Within EAM (force field), Ag₂AlTi (space group Fm3̄m, #225) is found to have a softest optical mode frequency at q = 0 (negative if unstable) of 115.8 cm^-1.
InNa₄S₈ScY₂ (space group C2/m, #12) (ε_biax = +1% in the (100) plane) was studied in DFT-r2SCAN, where its maximum first-shell bond length around yttrium equals 2.745 Å and its out-of-plane strain ε_⊥ for the (100) orientation equals -0.513 %.